DFT results

Within BEEF-vdW, LaPdSi (I4_1md) is found to have an electronic DOS in a window of about ±0.4 eV centered on the Fermi energy of 0.649 states/eV per atom.

Within GGA-PBEsol, Cs2MgSn (Cmcm) is found to have an atomic volume of 45.5 Å^3/atom.

Within GGA-PBEsol, Ti3Ni2Pt2Bi4 (C2) is found to have a directionally averaged hole effective mass (harmonic mean) of 0.646 m_e and a mixing energy relative to Ti3Pt4Bi4 and Ti3Ni4Bi4 in the I-42m structure of 9.685 meV per atom.

Within GGA-PBEsol, substitutional Sb on the Te site (Sb_Te) (site 3 of 4) in Cd5ZnTe6 (R3) (1 in 12) is found to have an energy of substitution of 1.54 eV.

Within GGA-PBEsol, the MgLa3Y2 (1 1 0) surface (P4/mmm) (10.3 Å film) is found to have an E_vac − EF of 2.98 eV.

Within r²SCAN, the NaBH4 (1 1 0) surface (P4_2/nmc) (9.0 Å film) is found to have an E_vac − E_VBM of 7.34 eV.

Substitutional I on the Br site (I_Br) (next to 3 Mn) in a sheet of PbMn2Br6 (1 in 18) was studied in GGA-PBEsol, where its total magnetization of the cell equals 30 Bohr magnetons and its largest local spin magnetic moment μ_spin equals 4.490 Bohr magnetons.

Within EV93, HfTiZr2Se2O10 (Cm) (remark: doubtful) is found to have a directionally averaged hole effective mass (harmonic mean) of 0.564 m_e.

Within TASK, a neutral Al interstitial (Al_i) in In2Al4P5Sb (P3m1) (36-atom cell) (remark: doubtful: the moment doesn't fit the electron count, so bands are partly filled on this k-mesh) is found to have a total magnetization of the cell of 0.556 Bohr magnetons and a largest local spin magnetic moment μ_spin of 0.061 Bohr magnetons.

Within r²SCAN, substitutional In on the Si site (In_Si) in PtPdSi (P4/nmm) (1 in 8) is found to have an energy of substitution of 0.39 eV.

A film, in (101) orientation, of Ca3W2N6 (about 8 Å thick (on the ordered crystal's own axes), with P for the outermost N) was studied in optB88-vdW, where its E_vac − E_CBM equals 4.55 eV.

Within PET-OMAD-S (machine-learned potential), the Sc2In3GaN6 (1 0 0) surface (C2/m) (4.8 Å film) is found to have a surface energy per unit area of 1.97 J m-2.

Hf5Co4Pd (P4/mmm) was studied in vdW-DF2, where its net magnetic moment μ equals 0.30 μB per atom.

Substitutional Lu on the Sc site (Lu_Sc) in Ba3Sc2ZrO9 (P-3m1) (1 in 4) was studied in r²SCAN, where its a equals 5.947 Å, its length of lattice vector c equals 7.304 Å, its mean dopant–neighbour distance over the 6 closest atoms equals 2.157 Å and its relative change in volume per atom equals 1.395 %.

Ba2YbReO6 (Fm-3m) was studied in mBEEF, where its electronic DOS in a window of about ±0.4 eV centered on the Fermi energy equals 0.541 states/eV per atom.

Within r2SCAN+SOC, SrLa4Mg (P4/mmm) is found to have a calculated E_gap of 0.00 eV.

Substitutional Te on the Se site (Te_Se) in YScSe2 (R-3m) (1 in 14) was studied in GGA-PBEsol, where its electronic DOS in a window of about ±0.4 eV centered on the Fermi energy equals 0.546 states/eV per atom.

Within optB88-vdW, substitutional Sb on the Fe site (Sb_Fe) in BaLa2FeS5 (I4/mcm) (1 in 4) (remark: doubtful: it includes the strain energy of another functional's geometry) is found to have an energy of substitution of 2.76 eV.

Ge3Bi12Si2Te19 (P31m) (far pair) was studied in HSE (remark: doubtful: it includes the strain energy of another functional's geometry), where its pair interaction energy (negative = attractive) equals -0.772 eV.

the Mg2B (11-20) surface (P-3m1) (9.4 Å film) was studied in r²SCAN, where its electronic DOS in a window of about ±0.2 eV centered on the Fermi energy equals 0.382 states/eV per atom.

Within HSE, B substituting for Si (site 1 of 2) in Y2Si2O7 (P21/m) (1 in 8) is found to have an a of 5.059 Å, a b of 7.977 Å, a length of lattice vector c of 7.318 Å, a mean dopant–neighbour distance over the 4 closest atoms of 1.470 Å and a relative change in volume per atom of -1.101 %.

SnSbTe3 (P2_1/m) was studied in LDA, where its electronic DOS in a window of about ±0.4 eV centered on the Fermi energy equals 0.433 states/eV per atom.

Within OFR2, VMoNi8 (P4/m) is found to have an atomic volume of 11.0 Å^3/atom.

Within HSEsol, Sc3CrS6 (R-3) is found to have a calculated largest gap near EF of 1.568 eV, a calculated occupied-unoccupied gap of 1.568 eV and a largest local spin magnetic moment μ_spin of 2.962 Bohr magnetons.

Within r²SCAN, a neutral B-site vacancy (V_B) in ScHf2B6 (P-31m) (27-atom cell, from the pure elements) is found to have a ΔEf of 4.05 eV.

Au3Cu (Pm-3m) was studied in WC (remark: doubtful: it includes the strain energy of another functional's geometry), where its heat of formation equals -0.01 eV per atom. In experiments on Au3Cu (phase not stated), the formation enthalpy is -16.1 kJ/mol, or -0.0417 eV/atom (298 K).

Within HSE, substitutional Te on the P site (Te_P) in SrGaP (Pnma) (1 in 8) (remark: doubtful: it includes the strain energy of another functional's geometry) is found to have an energy of substitution of 0.39 eV.

Pb3SnS4 (R-3m) was studied in HSE, where its calculated E_gap equals 0.53 eV.

Within GAM, a neutral Ga vacancy (site 2 of 3) in Co6Ga5Al (Cmmm) (36-atom cell) is found to have an electronic DOS in a window of about ±0.4 eV centered on the Fermi energy of 0.533 states/eV per atom.

Within MEAM (force field), CrCo5 (Amm2) is found to have a bulk modulus B of 200 GPa.

Within LDA, a neutral Ga interstitial (Ga_i) in Ni6ZnGa8 (R-3) (30-atom cell, from the pure elements) (remark: doubtful: it includes the strain energy of another functional's geometry) is found to have a ΔEf of 0.35 eV.

Within HISS, Sc2GaAlN4 (C2/m) (remark: doubtful) is found to have an electron band mass of 0.43 m_e.